Computed values

compound; system; theory; remark; result
pristine rutile SnO₂(110); etch step CH2F2(g) → CH2F (on 1 O and 1 Sn) + F (on 1 Sn) (CH2F2 breaking its C-F bond), 1.29 nm² supercell; transition-state theory on HSE06-D3(BJ)//r²SCAN+rVV10; "not checked against measurements; sensitive to the slab's thickness"; "log10 of the rate of crossing the barrier in s⁻¹ (from the gas at 1 Torr, per free site, 250 °C) -3.9; log10 of the rate of crossing the barrier in s⁻¹ (from the gas at 1 Torr, per free site, 600 °C) -1.7; log10 of the rate constant of crossing the barrier in s⁻¹ (from the adsorbed state, 25 °C) -8.2; log10 of the rate constant of crossing the barrier in s⁻¹ (from the adsorbed state, 250 °C) 0.6; log10 of the rate constant of crossing the barrier in s⁻¹ (from the adsorbed state, 600 °C) 5.3"
clean Al(111) slab; etch step CH3F(g) → CH3 (on 1 Al) + F (on 1 Al) (CH3F breaking its C-F bond), surface unit cell of 1.10 nm²; transition-state theory on rev-vdW-DF2//r²SCAN+rVV10; not checked against measurements; "log10 of the rate of crossing the barrier in s⁻¹ (from the gas at 1 Torr, per free site, 25 °C) -2.5; log10 of the rate of crossing the barrier in s⁻¹ (from the gas at 1 Torr, per free site, 250 °C) 0.1; log10 of the rate of crossing the barrier in s⁻¹ (from the gas at 1 Torr, per free site, 600 °C) 1.7; log10 of the rate constant of crossing the barrier in s⁻¹ (from the adsorbed state, 25 °C) 4.5; log10 of the rate constant of crossing the barrier in s⁻¹ (from the adsorbed state, 250 °C) 7.9"
OH/H-terminated Ge(100)-(2×1), one of each per dimer, with all OH groups on the same side of the dimer row; reaction O-H* + SiH2Cl2 → O-SiH2Cl* + HCl (first ligand exchange), surface cell area 1.28 nm²; transition-state theory on HSE06-D3(BJ)//r²SCAN+rVV10; r2SCAN+rVV10 missed its lab check on barriers; "log10 of the rate of crossing the barrier in s⁻¹ (from the gas at 1 Torr, per free site, 100 °C) 4.5; log10 of the rate of crossing the barrier in s⁻¹ (from the gas at 1 Torr, per free site, 200 °C) 3.7; log10 of the rate of crossing the barrier in s⁻¹ (from the gas at 1 Torr, per free site, 300 °C) 3.1; log10 of the rate of crossing the barrier in s⁻¹ (from the gas at 1 Torr, per free site, 400 °C) 2.8; log10 of the rate constant of crossing the barrier in s⁻¹ (from the adsorbed state, 100 °C) 9.5; log10 of the rate constant of crossing the barrier in s⁻¹ (from the adsorbed state, 200 °C) 10.2"
amorphous SiO₂ with 4.1×10¹⁴ F atoms/cm²; "etch step (*O)SiF3 + Cl2(g) → *OCl + SiClF3(g) (Cl2 breaking the last Si-O back bond; once the site has reacted with 2 HF), initial bond lengths at one Si site: Si–F 1.56, 1.57, 1.57 Å, Si–O 1.60 Å, cell area 1.45 nm²"; transition-state theory on ωB97M-V//r²SCAN+rVV10 with a CCSD(T) cluster correction; "r2SCAN+rVV10 missed its lab check on barriers; a lower path may exist; one patch of a glass that a learned potential made; one site of one small amorphous model; the surface is metastable, as it has a lower form"; "log10 of the rate of crossing the barrier in s⁻¹ (from the gas at 1 Torr, per free site, 25 °C) -55.6; log10 of the rate of crossing the barrier in s⁻¹ (from the gas at 1 Torr, per free site, 250 °C) -31.0; log10 of the rate of crossing the barrier in s⁻¹ (from the gas at 1 Torr, per free site, 600 °C) -17.8; log10 of the rate constant of crossing the barrier in s⁻¹ (from the adsorbed state, 25 °C) -49.4; log10 of the rate constant of crossing the barrier in s⁻¹ (from the adsorbed state, 250 °C) -23.5"
HfF₄(100); ligand transfer F* + HBr → Br* + HF, which hands Br to a top Hf atom (originally bonded to 6 F), surface unit cell of 1.52 nm²; transition-state theory on ωB97M-V//r²SCAN+rVV10; "r2SCAN+rVV10 missed its lab check on barriers; a lower path may exist; the products lie above the transition state"; "log10 of the rate of crossing the barrier in s⁻¹ (from the gas at 1 Torr, per free site, 150 °C) 1.5; log10 of the rate of crossing the barrier in s⁻¹ (from the gas at 1 Torr, per free site, 250 °C) 1.6; log10 of the rate of crossing the barrier in s⁻¹ (from the gas at 1 Torr, per free site, 350 °C) 1.7; log10 of the rate constant of crossing the barrier in s⁻¹ (from the adsorbed state, 150 °C) 5.1; log10 of the rate constant of crossing the barrier in s⁻¹ (from the adsorbed state, 250 °C) 6.6; log10 of the rate constant of crossing the barrier in s⁻¹ (from the adsorbed state, 350 °C) 7.6"
(2×1) Si(100) with one iodine atom chemisorbed on each atom of the surface dimers; etch step (*Si)2(*SiI)SiI + H2O(g) → (*Si)2(*SiI)Si(OH) + HI(g) (H2O replacing I), 1.18 nm² supercell; transition-state theory on HSE06-D3(BJ)//r²SCAN+rVV10 with a ωB97M-V cluster correction; "r2SCAN+rVV10 missed its lab check on barriers; a higher saddle may lie on the way; includes the strain of a crowded layer"; "log10 of the rate of crossing the barrier in s⁻¹ (from the gas at 1 Torr, per free site, 25 °C) -14.1; log10 of the rate of crossing the barrier in s⁻¹ (from the gas at 1 Torr, per free site, 250 °C) -7.5; log10 of the rate of crossing the barrier in s⁻¹ (from the gas at 1 Torr, per free site, 600 °C) -3.9; log10 of the rate constant of crossing the barrier in s⁻¹ (from the adsorbed state, 25 °C) -8.2"
amorphous Al₂O₃ (bare surface); etch step NF3(g) → 2 F (each on 1 Al) + NF (on 2 Al and 2 O), with the surface's Al-O formed, and Al-O parted (NF3 breaking its N-F bond), 1.11 nm² supercell; transition-state theory on r²SCAN+rVV10; "not checked against measurements; one patch of a glass that a learned potential made"; "log10 of the rate of crossing the barrier in s⁻¹ (from the gas at 1 Torr, per free site, 250 °C) 4.5; log10 of the rate of crossing the barrier in s⁻¹ (from the gas at 1 Torr, per free site, 600 °C) 3.5; log10 of the rate constant of crossing the barrier in s⁻¹ (from the adsorbed state, 25 °C) 10.4; log10 of the rate constant of crossing the barrier in s⁻¹ (from the adsorbed state, 250 °C) 11.3; log10 of the rate constant of crossing the barrier in s⁻¹ (from the adsorbed state, 600 °C) 11.8"
(0001) face of β-Si₃N₄ bearing 6.0 NH₂ and 6.0 NH per 100 Å²; reaction N-H* + TiF4 → N-TiF3* + HF (first ligand exchange), 1.50 nm² surface cell; transition-state theory on HSE06-D3(BJ)//r²SCAN+rVV10 with a ωB97M-V cluster correction; "r2SCAN+rVV10 missed its lab check on barriers; the products lie above the transition state"; "log10 of the rate of crossing the barrier in s⁻¹ (from the gas at 1 Torr, per free site, 300 °C) -0.1; log10 of the rate of crossing the barrier in s⁻¹ (from the gas at 1 Torr, per free site, 400 °C) 0.1; log10 of the rate constant of crossing the barrier in s⁻¹ (from the adsorbed state, 100 °C) -4.9; log10 of the rate constant of crossing the barrier in s⁻¹ (from the adsorbed state, 200 °C) -1.0; log10 of the rate constant of crossing the barrier in s⁻¹ (from the adsorbed state, 300 °C) 1.5; log10 of the rate constant of crossing the barrier in s⁻¹ (from the adsorbed state, 400 °C) 3.2"